First-principles data

At the HSE06-D3(BJ)//r2SCAN+rVV10 level, the reaction O-H* + HfCpCl3 → O-Hf(C5H5)Cl2* + HCl (HfCpCl3 = trichloro(cyclopentadienyl)hafnium) at a full inhibitor layer of butanethiol (bound by BuSH + OH* → C4H9S* + H2O; 3.3 per nm²), less one molecule per cell, on a-HfO₂ with an OH site density of 6.7 sites/nm² (surface cell area 1.19 nm²) (remark: not checked against measurements; one patch of a glass that a learned potential made) shows a ΔE_TS (vs. separated reactants) of -0.67 eV, an activation energy from the adsorbed state of 1.00 eV, a change in transition-state energy due to the inhibitor (inhibited − uninhibited, most favorable site on each) of 0.74 eV, an E(adsorbed products) − E(separated reactants) of -0.99 eV and a ΔE_rxn (separated reactants → separated products) of -0.68 eV.